Computed values

an extra Ga atom in H-free amorphous silicon oxycarbide with 9% C (charge state q = +1, arithmetic mean over cells) was studied in DD-PBE0 on r²SCAN geometries (remark: not checked against measurements; the glass is a bond-switching model), where its barrier to migrate 10 Å from its lowest site equals 0.47 eV.